Calculated properties

protolytic elimination of HF from NbH$_{2}$F$_{3}$ + H$_{2}$ to form NbH$_{3}$F$_{2}$ in the gas phase by transition-state theory with Eckart tunneling on CCSD(T)//ωB97X-D3(BJ) (remark: the same calculation in ωB97M-V missed its lab check on rates; its basis overbinds saddles with such heavy atoms, so the barrier is probably too low) => log10 of the high-pressure-limit rate constant (cm³ molecule⁻¹ s⁻¹) at 100 °C -28.6, log10 of the high-pressure-limit rate constant (cm³ molecule⁻¹ s⁻¹) at 200 °C -25.1, log10 of the high-pressure-limit rate constant (cm³ molecule⁻¹ s⁻¹) at 300 °C -22.8, log10 of the high-pressure-limit rate constant (cm³ molecule⁻¹ s⁻¹) at 400 °C -21.2
amorphous oxide of Ga and Zn in the atomic ratio 1:1, O atom (bonded to 2 Ga and 1 Zn; 3.35 Å from the defect) at an O vacancy holding one H (charge +1; as H on metal; the missing O was bonded to 2 Ga and 2 Zn; nearest metals Ga at 1.8 Å, Ga at 2.1 Å, Zn at 2.4 Å, Zn at 2.4 Å and Zn at 3.5 Å) by LAK on r2SCAN geometries (remark: such values missed their lab check; a learned potential made the glass) => ¹⁷O quadrupole coupling constant (C_Q) 2.18 MHz
F-adsorbed Ru(10$\bar{1}$0) (θ = 17.4 F/nm², initially adsorbate-free surface), 0.92 nm² cell by r2SCAN+rVV10 (remark: a rebuilt layer, which a real surface needn't reach; its electronic state is in doubt; r2SCAN+rVV10's magnetism here may be an artefact) => initial mean Bader charge on lifted surface Ru with 6 bonds to added F -0.04 e, mean q$_{Bader}$(Ru) after modification, lifted surface Ru bonded to 6 added F atoms 2.40 e
zinc-blende CdTe (F-43m), Ge on Cd's site, net spin 0 μB at charge +2 and 1 μB at charge +1 by DD-r2SCAN => configuration-coordinate difference ΔQ between the q = +2 and q = +1 equilibrium geometries 4.09 amu^½ Å, peak atomic displacement for the +2/+1 charge-state pair 0.14 angstrom
gas-phase dissociative electron attachment e⁻ + YCl2(OSiMe3) → YCl2 + OSiMe3⁻ by B2GP-PLYP-D3(BJ)//ωB97X-D3(BJ) (remark: not checked against measurements) => thermochemical threshold E$_{th}$(0 K) 2.90 eV
organosilicate glass (SiCOH) with CH2 as a quarter of its bridges (modelled as Si32C16O48H32), reaction Si-C + HBr → Si-Br + H-C of one molecule with one Si-C bond, at one 1.85 Å bond picked as typical, with the attacked Si bonded to 2 O and 2 C, and the leaving C to 2 H and 2 Si at angles of 110°, 110° and 111° to the bond by rev-vdW-DF2 on r2SCAN+rVV10 geometries (remark: not checked against measurements; the glass is a bond-switching model) => encounter complex energy relative to the infinitely separated molecule and glass -0.52 eV
wurtzite AlN, Fe-on-Al substitution, charge -1, spin 2, about Cs symmetry, nucleus: Al with 4 N at 1.84 to 1.91 Å, 3.11 Å from the atom with the most spin, mean of 2 alike by r2SCAN on HSE06 geometries (remark: the isotropic part lacks core polarization) => a$_{iso}$(²⁷Al) 2.18 MHz, ²⁷Al anisotropic hyperfine constant b (A∥ = a + 2b) 0.57 MHz
amorphous oxide of In and Zn in the atomic ratio 1:1, In atom (bonded to 5 O at 2.07 to 2.20 Å), defect-free, quenched sample 5 by r²SCAN (remark: such values missed their lab check, which had only other elements; a learned potential made the glass) => quadrupole coupling constant C_Q of ¹¹⁵In -81 MHz, EFG tensor asymmetry 0.10
Ni-for-Ru substitution at the Σ7 [$\bar{1}$11] (321) symmetrical tilt GB of RuAl (CsCl prototype), 1.0 solute atoms per nm² by r2SCAN + Landauer transport (remark: this method missed its lab check on pure metals' clean boundaries; may not be converged) => excess specific resistance relative to the clean boundary -0.17 fΩ m², areal resistance 0.945 fΩ m², electron reflection coefficient R (mean) 56.4 %, ballistic Landauer conductance per unit area 0.5965 ×10¹⁵ S/m²
the reaction WOCl4* → WCl4* + O* on Si-terminated tetragonal WSi2(112) precovered with 14.5 Si per nm², 1.24 nm² cell by harmonic transition-state theory on rev-vdW-DF2 (remark: this method missed its lab check on clean surfaces' barriers; the surface itself rearranges; an adsorbed state may be short-lived; the layer rearranges into a lower form than its reference; the barrier may be too high, as the path starts above the reactants' lowest state; the saddle has no imaginary mode on a rigid slab; the search may have missed a lower arrangement of the layer; further bonds break past the saddle) => base-10 logarithm of the per-site reverse rate constant in s⁻¹ at 300 °C and unit coverages -2.0
gas-phase silylation Sc(Me-amd)Cp2 + SiH4 → Sc(Me-amd)(SiH3)Cp + CpH, Me-amd: N,N'-dimethylacetamidinate by ωB97X-D3(BJ) => internuclear separation of the reacting Sc–C bond in the first reactant 2.47 angstrom, Mayer bond order (MBO) of the reactive Sc–C bond in the first reactant 1.74, Hirshfeld charge of Sc in the first reactant 0.42 e, second reactant's reacting H–Si bond length 1.48 angstrom, Mayer bond order in reactant 2 of the H–Si bond involved in the reaction 0.96
In–O bond scission in InF$_{2}$(H$_{2}$O)-OIn(OH)$_{2}$(H$_{2}$O), a molecular model of In$_{2}$O$_{3}$, via acidic hydrolysis with H$_{3}$O⁺ in water, 3 further explicit waters, etchant at 1 mol/L, hydrolysis by LC-ωPBE-D3(BJ)/SMD//B3LYP-D4 (remark: this method missed its lab check; the metal has fewer neighbors than in many solids, so may react far more easily than its film; the metal may hold too few waters; ωB97M-V's barriers on metals are below measured ones; forms with a further bridge, which can be much lower, were left out) => maximum Gibbs energy rise from the reactants or any minimum to a later transition state at 25 °C 46.4 kJ mol⁻¹, log10 of the pseudo-first-order Eyring rate constant per bond in s⁻¹ at 25 °C and 1 mol/L etchant 4.7
adatom of boron on the ScSi(010) surface terminated by scandium atoms, axes c < a < b, 1.7 B atoms/nm², most stable site by RPBE on rescaled rev-vdW-DF2 geometries (remark: the same calculation in rev-vdW-DF2 missed its lab check on pure metals) => energy change on dissociating gaseous BH$_{3}$ into one B adatom and 3/2 H$_{2}$(g) (negative if energy is released) 0.77 eV
solid Ti(C4H12AsClN2)(NMe2)Cl3 (C4H12AsClN2 has SMILES CN(C)[As](Cl)N(C)C), molecular crystal, space group P21/c, 4 formula units per primitive cell by rev-vdW-DF2 (remark: this method missed its lab check on differences between like compounds; probably too high, as the crystal has no thermal expansion or disorder) => molar sublimation entropy Δ_subS_m(298 K, 1 bar) 223 J/(mol K)
Sn on Ti's site in amorphous Ti42C17N41, mean over sites by PBEsol on r2SCAN geometries (remark: not checked against measurements; a learned potential made the glass; some hops differ from the host atom's; sites were chosen for an easy hop of the host's atom) => dopant–vacancy pair binding energy, adjacent Ti vacancy, positive if attractive 0.39 eV
pristine Cu(111), C atom (in CO; bonded to O, and to 3 Cu of the surface) of the adsorbed product of the step CCTBA → CO* + C11H10Co2O5* (CCTBA dissociates at its Co-C bond), coverage 1.14 per nm² by RPBE ΔSCF on r2SCAN+rVV10 geometries (remark: not checked against measurements; the product may have lower forms) => core-level C 1s binding-energy shift (relative to C bonded to O and Co in gaseous CCTBA, a mean over 6 such atoms, after adding the adsorbate-free surface's work function) -2.77 eV
S-modified Mo(100) (15.2 S nm⁻² added to the bare surface), recoil ejection of S from the surface, kick along the outward normal to the S atom, which has 3 S-Mo bonds to the surface and is outermost, 0.79 nm² cell at 0 K by PBEsol on r2SCAN geometries (remark: the same calculation in r2SCAN missed its lab check on differences between elements' cohesive energies) => E$_{removal}$ (neutral S to infinite separation, unrelaxed) 6.54 eV
Zn-substituted rocksalt CaO (4 Zn_Ca per 16-f.u. cell), one quasi-random cell, stress-free, space group P1, pseudocubic axes a ≤ b ≤ c by GGA-PBEsol (remark: the same calculation in r2SCAN+rVV10 missed its lab check; functionals give different space groups) => soft TO mode frequency for E ∥ a 103 1/cm, ω$_{soft}$ (E ∥ b) 67 1/cm, c-axis soft-mode frequency 81 1/cm, relative weight of the soft mode in the phonon part of the permittivity (E ∥ a) 0.14, soft-mode share of the b-axis lattice permittivity 0.28, soft-mode dielectric strength normalised to the sum over all polar phonons (E ∥ c) 0.13
SiHI$_{2}$ adsorbed on (100)-oriented, Co/Si-terminated CoSi after prior adsorption of 4.3 PF$_{3}$ per nm², 1.17 nm² cell by optB88-vdW//rev-vdW-DF2 (remark: the same calculation in rev-vdW-DF2 missed its lab check on clean surfaces) => formation energy taking HI(g), SiH$_{4}$(g) and H$_{2}$(g) as reference states -2.18 eV, adsorption energy difference from the bare surface (positive if weaker) 1.48 eV
β-Ga$_{2}$O$_{3}$ (C2/m), complex formed by a Hf-on-Ga substitution and a Li-on-Ga substitution, charge +1, spin 1, on the Ga site with 4 O at a mean 1.84 Å and the Ga site with 6 O at a mean 2.00 Å, about C1 symmetry, nucleus: Hf with 6 O at 2.02 to 2.15 Å, part of the defect, 4.85 Å from the atom with the most spin by DD-PBE0 on HSE06 geometries (remark: the isotropic part lacks core polarization) => A$_{iso}$(¹⁷⁷Hf) -0.01 MHz, axial part (A∥ − A$_{iso}$)/2 of the ¹⁷⁷Hf hyperfine tensor 0.02 MHz
amorphous oxide of In and Ga in the atomic ratio 1:2, O atom (bonded to 1 In and 2 Ga at 1.81 to 2.19 Å), defect-free, quenched sample 8 by r²SCAN (remark: such values missed their lab check; a learned potential made the glass) => ¹⁷O quadrupole coupling constant (C_Q) 5.67 MHz, EFG tensor asymmetry 0.35
a single Au adatom on monolayer WS2 under 3% of biaxial tension by GGA-PBEsol (remark: the same calculation in r2SCAN+rVV10 missed its lab check on metal adatoms) => adsorption energy referenced to the isolated gas-phase atom (negative if bound) -0.933 eV
SiBr$_{2}$N(CH$_{3}$)$_{2}$* → N(CH$_{3}$)$_{2}$* + SiBr$_{2}$* on HfSi(210) (Si-term., b < c < a) by harmonic transition-state theory on optB88-vdW//rev-vdW-DF2 (remark: the same calculation in rev-vdW-DF2 missed its lab check on barriers; a bond is so stretched that an adsorbate may be little more than its pieces; the barrier may be far too high, as the path may not begin at the reactant's lowest pose) => log10 k$_{f}$(200 °C) in s⁻¹ 0.1, log10 k$_{f}$(300 °C) in s⁻¹ 2.4, log10 k$_{f}$(400 °C) in s⁻¹ 4.1
amorphous oxide of In and Zn in the atomic ratio 1:2, Zn atom (bonded to 4 O; 3.47 Å from the defect) at an O vacancy holding one H (charge +1; as H on metal; the missing O was bonded to 4 Zn; nearest metals Zn at 1.9 Å, Zn at 1.9 Å, Zn at 2.0 Å, Zn at 2.5 Å and Zn at 3.5 Å) by HSE06 on r2SCAN geometries (remark: such values missed their lab check; a learned potential made the glass) => ⁶⁷Zn quadrupole coupling constant (C_Q) -23.8 MHz